First-principles data

1. RuHfSn2O6 in P4/mmm, under 8 GPa: GGA-PBEsol relative volume change -3.819 %
2. 4H-GeC, (0001) in-plane biaxial strain of +2%, no out-of-plane cell relaxation: LDA+SOC conduction-band effective mass 0.37 mₑ
3. rhombohedral AlBiO3, (0001) plane strained biaxially by -2.25%: r2SCAN+D4 average volume per atom 10.5 Å3/atom
4. V2Ti4CN in P-3m1: GGA-PBE formation energy from the elements -0.63 eV atom⁻¹
5. ordered AlP0.25As0.75 in Amm2: HSE06@PBE theoretical bandgap 1.99 eV
6. YAl3B2N6 in P3m1: PET-OMat-S (machine-learned potential) average volume per atom 10.2 Å3/atom
7. BP, 2D sheet: LDA theoretical bandgap 0.82 eV
8. chalcopyrite CuGaSe2 in I-42d: LDA theoretical bandgap 0.16 eV; vs expt.: band gap = 1.68 eV (bulk)
9. alpha-WB in I41/amd: revTPSS formation energy from the elements -0.46 eV atom⁻¹; vs expt.: formation enthalpy = -63 kJ/mol, or -0.326 eV/atom (α, tetragonal Bg α-MoB-type, 298 K)
10. NbTiSr2O6 in P4/mmm, (100) plane strained biaxially by +2.4%: PET-MAD-S 1.6 (machine-learned potential) average volume per atom 13.0 Å3/atom
11. Ge5Sn7 in Cm: GGA-PBEsol formation energy from the elements 0.07 eV atom⁻¹
12. IrRu2VO8 in Cmm2: revTPSS (remark: doubtful: it includes the strain energy of another functional's geometry) formation energy from the elements -1.20 eV atom⁻¹
13. Al3InZn2O8 in Cm: GGA-PBE average volume per atom 10.8 Å3/atom
14. ZnSiN2 in P3m1: LDA (remark: without LO-TO splitting) highest Γ-point phonon frequency 1012 cm⁻¹
15. Hg2Pb2SeTe3 in Cm, uniaxially strained by +2.4% along [010]: HSE06@PBE theoretical smallest direct gap 1.094 eV
16. Tl2SnF6 in P-3m1: CHGNet 0.3.0 (machine-learned potential) Hill shear modulus 7.54 GPa, E_Hill 20.11 GPa, elastic stiffness constant C11 32.25 GPa, elastic stiffness constant C12 16.92 GPa, elastic stiffness constant C13 14.05 GPa, elastic stiffness constant C33 27.70 GPa